Computed values

Within r2SCAN, Ba3Ge2N2 in P2_1/m, no. 11 is found to have a Drude plasma energy of 2.0 eV, a root-mean-square Fermi velocity of 0.45 ×10⁶ m/s, a sum of the spin-up and spin-down DOS at the Fermi energy of 0.19 per eV per atom, an electron–phonon coupling constant λ of 0.23, an electron–phonon transport coupling constant λtr of 0.23 and a phonon energy at which the cumulative transport electron-phonon coupling reaches half its total of 14 meV.
IrGe in Pnma was studied in r2SCAN, where its square root of the a-axis mean-square displacement of Ir at 298 K equals 0.059 Å, its root-mean-square displacement of iridium atoms along b at 298 K equals 0.091 Å, its u_rms of Ir along c at 298 K equals 0.069 Å, its square root of the a-axis mean-square displacement of Ge at 298 K equals 0.077 Å, its root-mean-square displacement of germanium atoms along b at 298 K equals 0.068 Å and its u_rms of Ge along c at 298 K equals 0.073 Å.
monoclinic MnSb2S4 (at 300 K) was studied in r2SCAN+rVV10, where its median mean free path (MFP) of heat-conducting phonons equals 17 nm, its median phonon group velocity (heat-carrying modes) equals 1.9 km s⁻¹ and its κ-weighted median phonon relaxation time equals 8.3 ps.
Within HSE06+SOC, Al8C3N4 in R-3m, no. 166 is found to have a 300 K thermoelectric power (TEP) without doping of -4 μV K⁻¹, a 600 K thermoelectric power (TEP) without doping of -10 μV K⁻¹ and a 900 K thermoelectric power (TEP) without doping of -16 μV K⁻¹.
Within HSE06+SOC, hole carriers in SrCaZnSbP in Cmc2_1, no. 36 is found to have a Seebeck coefficient α for a doping density of 1e+18/cm³ at 900 K of 283 μV K⁻¹, a Seebeck coefficient α for a doping density of 1e+19/cm³ at 900 K of 292 μV K⁻¹ and a Seebeck coefficient α for a doping density of 1e+20/cm³ at 900 K of 131 μV K⁻¹.
Sr2NBr in R-3m, no. 166 was studied in r2SCAN, where its constant-volume specific heat capacity at 298 K equals 0.346 J g⁻¹ K⁻¹.
CuPtAsS2 in Cmc21 was studied in HSE06+SOC, where its electrical conductivity per relaxation time σ/τ of the undoped material at 300 K equals 0.00038 ×10¹⁸ per Ω m s, its electrical conductivity per relaxation time σ/τ of the undoped material at 600 K equals 0.067 ×10¹⁸ per Ω m s and its electrical conductivity per relaxation time σ/τ of the undoped material at 900 K equals 0.51 ×10¹⁸ per Ω m s.
Within HSE06+SOC, hole carriers in Ba3SrCa2W2O12 in P1, no. 1 is found to have a Seebeck coefficient α for a doping density of 1e+18/cm³ at 300 K of 758 μV K⁻¹, a Seebeck coefficient α for a doping density of 1e+19/cm³ at 300 K of 559 μV K⁻¹, a Seebeck coefficient α for a doping density of 1e+20/cm³ at 300 K of 361 μV K⁻¹ and a Seebeck coefficient α for a doping density of 1e+21/cm³ at 300 K of 163 μV K⁻¹.
Within r2SCAN, Pb3Zr2TiO9 in Cm is found to have an elastic tensor component C44 of 69.3 GPa, an elastic tensor component C55 of 67.9 GPa, an elastic tensor component C66 of 24.8 GPa, an elastic tensor component C15 of 1.5 GPa, an elastic tensor component C25 of 9.3 GPa and an elastic tensor component C35 of 20.0 GPa.
BaIn2O4 in P21/m (at 600 K) was studied in r2SCAN, where its phonon thermal conductivity (κph) equals 3.0 W m⁻¹ K⁻¹, its lattice thermal conductivity κ_pure of isotopically pure material equals 3.0 W m⁻¹ K⁻¹, its lattice thermal conductivity at a grain size of 100 nm equals 2.4 W m⁻¹ K⁻¹, its thermal diffusivity due to phonons equals 1.2 mm²/s, its CV equals 2.51 MJ/(m³ K) and its anharmonic linewidth/frequency (heat-capacity-weighted, %) equals 4.8.
Within r2SCAN+SOC, MgHgTe2 (magnesium mercury telluride) in I-42d, no. 122 is found to have an intrinsic electron or hole concentration at 600 K of 6e+14 cm⁻³ and an intrinsic electron or hole concentration at 900 K of 3.7e+16 cm⁻³.
Hole carriers in MgCd2O3 (magnesium cadmium oxide) in Cmc2_1, no. 36 was studied in r2SCAN+SOC (remark: The undoped crystal's own electrons and holes change the coefficient by 10 μV/K or more up to 10¹⁸ per cm³ at 900 K, and the second set's often at heavier doping and lower temperature too. Those values hang on the gap, and on giving electrons and holes the same relaxation time. r2SCAN usually makes a gap too narrow. HSE06 gives these bands a gap of 2.27 eV), where its Seebeck coefficient α for a doping density of 1e+18/cm³ at 900 K equals 798 μV K⁻¹, its Seebeck coefficient α for a doping density of 1e+19/cm³ at 900 K equals 661 μV K⁻¹, its Seebeck coefficient α for a doping density of 1e+20/cm³ at 900 K equals 464 μV K⁻¹ and its Seebeck coefficient α for a doping density of 1e+21/cm³ at 900 K equals 271 μV K⁻¹.